Simulation summary

At the DFT-r2SCAN level, an O atom (bonded to 1 In and 3 Zn; to 1 In and 4 Zn without the defect; 3.80 Å from the defect) at interstitial H (charge -1; as H on metal; nearest metals Zn at 1.6 Å, Zn at 1.8 Å, In at 2.2 Å, Zn at 2.6 Å and Zn at 3.4 Å) in amorphous In-Zn-O with In:Zn = 1:3 (remark: not checked against measurements; a learned potential made the glass; usually not the lowest form at this charge; includes a lasting rearrangement of the glass; without the cell's charged background, about 0.2 eV higher per unit of positive charge; with the core hole its sign may differ) shows an initial-state chemical shift of the O 1s binding energy from its mean in the defect-free film of 0.04 eV and an initial-state O 1s core-level binding energy shift relative to the same atom in the defect-free structure of 0.08 eV. According to DFT-r2SCAN, an O atom (bonded to 3 In; 2.94 Å from the defect) at interstitial H (charge +1; as a hydroxyl; nearest metals Zn at 2.2 Å, In at 2.5 Å, In at 2.6 Å, In at 2.7 Å and In at 2.9 Å) in non-crystalline In–Ga–Zn oxide with [In]:[Ga]:[Zn] = 10:1:1 (remark: not checked against measurements; a learned potential made the glass; without the cell's charged background, about 0.2 eV higher per unit of positive charge; with the core hole its sign may differ) has an initial-state chemical shift of the O 1s binding energy from its mean in the defect-free film of -0.38 eV and an initial-state O 1s core-level binding energy shift relative to the same atom in the defect-free structure of -0.11 eV. At the DFT-r2SCAN level, an O atom (bonded to 2 In and 1 Zn; 3.40 Å from the defect) at interstitial H (charge -1; as H on metal; nearest metals Zn at 1.7 Å, In at 1.8 Å, Zn at 2.9 Å, In at 3.2 Å and Ga at 3.3 Å) in InGaZnO4 in a low-density amorphous state at 4.75 g/cm³ (remark: not checked against measurements; a learned potential made the glass; usually not the lowest form at this charge; without the cell's charged background, about 0.2 eV higher per unit of positive charge; with the core hole its sign may differ) shows an initial-state chemical shift of the O 1s binding energy from its mean in the defect-free film of -0.16 eV and an initial-state O 1s core-level binding energy shift relative to the same atom in the defect-free structure of -0.22 eV. According to DFT-r2SCAN, an O atom (bonded to 2 Ga and 1 Zn; 3.21 Å from the defect) at an O vacancy (charge +2; the missing O was bonded to 2 In and 2 Zn; nearest metals Zn at 1.7 Å, In at 2.6 Å, Ga at 3.0 Å, Zn at 3.1 Å and Zn at 3.2 Å) in amorphous In-Ga-Zn oxide (In:Ga:Zn = 1:1:2) (remark: not checked against measurements; a learned potential made the glass; includes a lasting rearrangement of the glass; without the cell's charged background, about 0.2 eV higher per unit of positive charge; with the core hole its sign may differ) has an initial-state chemical shift of the O 1s binding energy from its mean in the defect-free film of 0.13 eV and an initial-state O 1s core-level binding energy shift relative to the same atom in the defect-free structure of 0.06 eV. According to DFT-r2SCAN, an O atom (bonded to 4 Zn; 3.39 Å from the defect) at interstitial H (charge -1; as H on metal; nearest metals Zn at 1.7 Å, Zn at 1.7 Å, Zn at 2.9 Å, Ga at 3.0 Å and Zn at 3.3 Å) in non-crystalline In–Ga–Zn oxide with [In]:[Ga]:[Zn] = 1:3:6 (remark: not checked against measurements; a learned potential made the glass; usually not the lowest form at this charge; includes a lasting rearrangement of the glass; without the cell's charged background, about 0.2 eV higher per unit of positive charge; with the core hole its sign may differ) has an initial-state chemical shift of the O 1s binding energy from its mean in the defect-free film of 0.07 eV and an initial-state O 1s core-level binding energy shift relative to the same atom in the defect-free structure of 0.12 eV. At the DFT-r2SCAN level, an O atom (bonded to 1 In and 3 Zn; 3.58 Å from the defect) at interstitial H (charge -1; as a hydroxyl; nearest metals Ga at 2.4 Å, Zn at 2.5 Å, Zn at 2.5 Å, In at 2.5 Å and Zn at 2.6 Å) in non-crystalline In–Ga–Zn oxide with [In]:[Ga]:[Zn] = 2:1:3 (remark: not checked against measurements; a learned potential made the glass; it may ionize in a larger cell; metals trap two of the electrons, and in HSE06 such forms are almost never as stable as charge +1; includes a lasting rearrangement of the glass; without the cell's charged background, about 0.2 eV higher per unit of positive charge; with the core hole its sign may differ) shows an initial-state chemical shift of the O 1s binding energy from its mean in the defect-free film of -0.20 eV and an initial-state O 1s core-level binding energy shift relative to the same atom in the defect-free structure of -0.19 eV. According to DFT-r2SCAN, an O atom (bonded to 1 In and 2 Zn; 2.52 Å from the defect) at interstitial H (charge -1; as H on metal; nearest metals Ga at 1.5 Å, Zn at 2.5 Å, In at 2.5 Å, Ga at 3.0 Å and Zn at 3.4 Å) in non-crystalline In–Ga–Zn oxide with [In]:[Ga]:[Zn] = 1:3:2 (remark: not checked against measurements; a learned potential made the glass; usually not the lowest form at this charge; without the cell's charged background, about 0.2 eV higher per unit of positive charge; with the core hole its sign may differ) has an initial-state chemical shift of the O 1s binding energy from its mean in the defect-free film of -0.59 eV and an initial-state O 1s core-level binding energy shift relative to the same atom in the defect-free structure of -0.14 eV. At the DFT-r2SCAN level, an O atom (bonded to 2 In and 1 Zn; 1.71 Å from the defect) at interstitial H (charge +1; as a hydroxyl; nearest metals Zn at 2.4 Å, In at 2.6 Å, Ga at 2.6 Å, In at 2.8 Å and In at 3.1 Å) in amorphous In-Ga-Zn oxide (In:Ga:Zn = 5:1:3) (remark: not checked against measurements; a learned potential made the glass; without the cell's charged background, about 0.2 eV higher per unit of positive charge; with the core hole its sign may differ) shows an initial-state chemical shift of the O 1s binding energy from its mean in the defect-free film of 0.05 eV and an initial-state O 1s core-level binding energy shift relative to the same atom in the defect-free structure of 0.11 eV. At the DFT-r2SCAN level, an O atom (bonded to 3 Ga; 3.07 Å from the defect) at interstitial H (charge -1; as a hydroxyl; nearest metals Zn at 2.4 Å, Zn at 2.5 Å, Zn at 2.6 Å, Zn at 2.8 Å and Ga at 2.8 Å) in amorphous Ga-Zn-O with Ga:Zn = 2:1 (remark: not checked against measurements; a learned potential made the glass; metals trap two of the electrons, and in HSE06 such forms are almost never as stable as charge +1; includes a lasting rearrangement of the glass; without the cell's charged background, about 0.2 eV higher per unit of positive charge; with the core hole its sign may differ) shows an initial-state chemical shift of the O 1s binding energy from its mean in the defect-free film of -0.82 eV and an initial-state O 1s core-level binding energy shift relative to the same atom in the defect-free structure of -0.19 eV. At the DFT-r2SCAN level, an O atom (neighbours Ga at 1.91 Å (which has 5 O), Ga at 2.13 Å (5 O), Ga at 2.23 Å (5 O), In at 2.25 Å (5 O)) in non-crystalline In–Ga–Zn oxide with [In]:[Ga]:[Zn] = 4:2:3 (pristine, quenched model 6) (remark: not checked against measurements; a learned potential made the glass) shows an initial-state chemical shift of the O 1s binding energy from its mean in the defect-free film of 0.32 eV. According to DFT-r2SCAN, an O atom (bonded to 3 In and 1 Zn; 2.96 Å from the defect) at interstitial H (charge -1; as H on metal; nearest metals Zn at 1.8 Å, In at 1.8 Å, In at 2.8 Å, Ga at 2.9 Å and In at 3.0 Å) in non-crystalline In–Ga–Zn oxide with [In]:[Ga]:[Zn] = 4:1:1 (remark: not checked against measurements; a learned potential made the glass; usually not the lowest form at this charge; without the cell's charged background, about 0.2 eV higher per unit of positive charge; with the core hole its sign may differ) has an initial-state chemical shift of the O 1s binding energy from its mean in the defect-free film of 0.00 eV and an initial-state O 1s core-level binding energy shift relative to the same atom in the defect-free structure of -0.13 eV. At the DFT-r2SCAN level, an O atom (neighbours Zn at 1.87 Å (which has 3 O), Ga at 1.88 Å (5 O), Zn at 2.09 Å (4 O), In at 2.36 Å (6 O); 2.41 Å from the defect) at an O vacancy (charge +2; the missing O was bonded to 1 Ga and 3 Zn; nearest metals Zn at 2.2 Å, Zn at 2.4 Å, Ga at 2.7 Å, Zn at 2.9 Å and In at 3.5 Å) in non-crystalline In–Ga–Zn oxide with [In]:[Ga]:[Zn] = 1:2:1 (remark: not checked against measurements; a learned potential made the glass; without the cell's charged background, about 0.2 eV higher per unit of positive charge; with the core hole its sign may differ) shows an initial-state chemical shift of the O 1s binding energy from its mean in the defect-free film of -0.12 eV and an initial-state O 1s core-level binding energy shift relative to the same atom in the defect-free structure of 0.76 eV. According to DFT-r2SCAN, an O atom (neighbours Ga at 2.03 Å (which has 5 O), Zn at 2.07 Å (4 O), In at 2.13 Å (6 O), In at 2.25 Å (5 O); 2.52 Å from the defect) at an O vacancy holding two H (charge 0; as two H on metals; the missing O was bonded to 2 In and 1 Ga; nearest metals Ga at 1.8 Å, In at 2.1 Å, Zn at 3.0 Å, In at 3.2 Å and Zn at 3.4 Å) in non-crystalline In–Ga–Zn oxide with [In]:[Ga]:[Zn] = 5:1:6 (remark: not checked against measurements; a learned potential made the glass; includes a lasting rearrangement of the glass; with the core hole its sign may differ) has an initial-state chemical shift of the O 1s binding energy from its mean in the defect-free film of -0.39 eV and an initial-state O 1s core-level binding energy shift relative to the same atom in the defect-free structure of -0.74 eV. At the DFT-r2SCAN level, an O atom (bonded to 3 Ga; 2.98 Å from the defect) at an O vacancy (charge 0; the missing O was bonded to 3 Ga; nearest metals Ga at 1.5 Å, Ga at 1.8 Å, Ga at 2.1 Å, Ga at 3.2 Å and Ga at 3.5 Å) in amorphous In-Ga-O with In:Ga = 1:5 (remark: not checked against measurements; a learned potential made the glass; with the core hole its sign may differ) shows an initial-state chemical shift of the O 1s binding energy from its mean in the defect-free film of 0.55 eV and an initial-state O 1s core-level binding energy shift relative to the same atom in the defect-free structure of 0.35 eV. At the DFT-r2SCAN level, an O atom (bonded to 2 In and 2 Zn; 3.05 Å from the defect) at an O vacancy holding one H (charge +1; as H on metal; the missing O was bonded to 2 In and 2 Zn; nearest metals Zn at 1.9 Å, In at 2.1 Å, In at 2.3 Å, Zn at 2.9 Å and Zn at 3.5 Å) in amorphous In-Zn oxide (In:Zn = 1:2) (remark: not checked against measurements; a learned potential made the glass; without the cell's charged background, about 0.2 eV higher per unit of positive charge; with the core hole its sign may differ) shows an initial-state chemical shift of the O 1s binding energy from its mean in the defect-free film of 0.33 eV and an initial-state O 1s core-level binding energy shift relative to the same atom in the defect-free structure of 0.26 eV. At the DFT-r2SCAN level, an O atom (bonded to 1 In and 2 Ga; 3.85 Å from the defect) at interstitial H (charge -1; as a hydroxyl; nearest metals In at 2.4 Å, In at 2.5 Å, Ga at 2.8 Å, In at 2.9 Å and In at 3.0 Å) in amorphous In-Ga-O with In:Ga = 1:1 (remark: not checked against measurements; a learned potential made the glass; it may ionize in a larger cell; metals trap two of the electrons, and in HSE06 such forms are almost never as stable as charge +1; includes a lasting rearrangement of the glass; without the cell's charged background, about 0.2 eV higher per unit of positive charge; with the core hole its sign may differ) shows an initial-state chemical shift of the O 1s binding energy from its mean in the defect-free film of 0.01 eV and an initial-state O 1s core-level binding energy shift relative to the same atom in the defect-free structure of -0.14 eV. At the DFT-r2SCAN level, an O atom (of a hydroxyl; neighbours Zn at 2.07 Å (which has 4 O), In at 2.22 Å (5 O), In at 2.32 Å (6 O); H at 0.969 Å; 0.97 Å from the defect) at interstitial H (charge -1; as a hydroxyl; nearest metals Zn at 2.4 Å, Zn at 2.5 Å, In at 2.8 Å, In at 2.9 Å and In at 2.9 Å) in non-crystalline In–Ga–Zn oxide with [In]:[Ga]:[Zn] = 2:2:1 (remark: not checked against measurements; a learned potential made the glass; metals trap two of the electrons, and in HSE06 such forms are almost never as stable as charge +1; includes a lasting rearrangement of the glass; without the cell's charged background, about 0.2 eV higher per unit of positive charge; with the core hole its sign may differ) shows an initial-state chemical shift of the O 1s binding energy from its mean in the defect-free film of 0.42 eV and an initial-state O 1s core-level binding energy shift relative to the same atom in the defect-free structure of 0.52 eV. According to DFT-r2SCAN, an O atom (bonded to 1 In and 3 Zn; 2.62 Å from the defect) at an O vacancy (charge 0; the missing O was bonded to 1 In and 3 Zn; nearest metals Zn at 1.6 Å, Zn at 1.7 Å, In at 2.2 Å, Zn at 2.6 Å and Zn at 3.1 Å) in amorphous In-Zn oxide (In:Zn = 1:5) (remark: not checked against measurements; a learned potential made the glass; with the core hole its sign may differ) has an initial-state chemical shift of the O 1s binding energy from its mean in the defect-free film of 0.17 eV and an initial-state O 1s core-level binding energy shift relative to the same atom in the defect-free structure of 0.10 eV. At the DFT-r2SCAN level, an O atom (neighbours Ga at 1.84 Å (which has 4 O), Zn at 2.00 Å (4 O), In at 2.25 Å (6 O)) in amorphous In-Ga-Zn oxide (In:Ga:Zn = 3:1:2) (defect-free, quenched sample 5) (remark: not checked against measurements; a learned potential made the glass) shows an initial-state chemical shift of the O 1s binding energy from its mean in the defect-free film of 0.02 eV. At the DFT-r2SCAN level, an O atom (bonded to 2 In and 2 Zn; 2.81 Å from the defect) at an O vacancy (charge 0; the missing O was bonded to 1 In and 3 Zn; nearest metals In at 1.7 Å, Zn at 1.7 Å, Zn at 1.7 Å, Zn at 2.6 Å and Zn at 3.3 Å) in amorphous In-Zn-O with In:Zn = 1:1 (remark: not checked against measurements; a learned potential made the glass; with the core hole its sign may differ) shows an initial-state chemical shift of the O 1s binding energy from its mean in the defect-free film of 0.37 eV and an initial-state O 1s core-level binding energy shift relative to the same atom in the defect-free structure of 0.14 eV. According to DFT-r2SCAN, an O atom (bonded to 2 Ga and 1 Zn; 3.82 Å from the defect) at interstitial H (charge +1; as a hydroxyl; nearest metals Zn at 2.5 Å, In at 2.6 Å, Ga at 2.7 Å, In at 2.8 Å and Zn at 2.9 Å) in non-crystalline In–Ga–Zn oxide with [In]:[Ga]:[Zn] = 1:1:4 (remark: not checked against measurements; a learned potential made the glass; without the cell's charged background, about 0.2 eV higher per unit of positive charge; with the core hole its sign may differ) has an initial-state chemical shift of the O 1s binding energy from its mean in the defect-free film of -0.14 eV and an initial-state O 1s core-level binding energy shift relative to the same atom in the defect-free structure of 0.01 eV. According to DFT-r2SCAN, an O atom (neighbours Ga at 1.87 Å (which has 5 O), Ga at 1.88 Å (4 O), Ga at 1.94 Å (5 O); 2.79 Å from the defect) at an O vacancy holding one H (charge +1; as H on metal; the missing O was bonded to 3 Ga; nearest metals Ga at 1.8 Å, Ga at 2.0 Å, Ga at 2.3 Å, Ga at 3.1 Å and Ga at 3.2 Å) in amorphous-phase Ga2O3 (remark: not checked against measurements; a learned potential made the glass; without the cell's charged background, about 0.2 eV higher per unit of positive charge; with the core hole its sign may differ) has an initial-state chemical shift of the O 1s binding energy from its mean in the defect-free film of 0.64 eV and an initial-state O 1s core-level binding energy shift relative to the same atom in the defect-free structure of 0.68 eV. According to DFT-r2SCAN, an O atom (bonded to 1 In and 3 Ga; 2.89 Å from the defect) at interstitial H (charge -1; as a hydroxyl; nearest metals Ga at 2.4 Å, In at 2.5 Å, Ga at 2.6 Å, In at 2.6 Å and In at 2.7 Å) in amorphous In-Ga-O with In:Ga = 2:1 (remark: not checked against measurements; a learned potential made the glass; metals trap two of the electrons, and in HSE06 such forms are almost never as stable as charge +1; without the cell's charged background, about 0.2 eV higher per unit of positive charge; with the core hole its sign may differ) has an initial-state chemical shift of the O 1s binding energy from its mean in the defect-free film of 0.12 eV and an initial-state O 1s core-level binding energy shift relative to the same atom in the defect-free structure of 0.25 eV. According to DFT-r2SCAN, an O atom (bonded to 2 In, 1 Ga and 1 Zn; 2.73 Å from the defect) at an O vacancy (charge +2; the missing O was bonded to 1 In and 2 Ga; nearest metals Ga at 2.0 Å, In at 2.1 Å, Ga at 2.3 Å, Zn at 2.7 Å and In at 3.4 Å) in non-crystalline In–Ga–Zn oxide with [In]:[Ga]:[Zn] = 3:1:1 (remark: not checked against measurements; a learned potential made the glass; without the cell's charged background, about 0.2 eV higher per unit of positive charge; with the core hole its sign may differ) has an initial-state chemical shift of the O 1s binding energy from its mean in the defect-free film of 0.03 eV and an initial-state O 1s core-level binding energy shift relative to the same atom in the defect-free structure of 0.23 eV.